Computed values

[r2SCAN meta-GGA] AgAsHfO5 (C2/c): energy separation between the two highest valence bands = 0.07 eV